r²SCAN+rVV10 fit to orders, Monte Carlo gives Ni₂Cs₃I₇ (I4/mmm) (transition: Néel) a T_N from exchange constants fitted to spin-configuration energies of 382 K.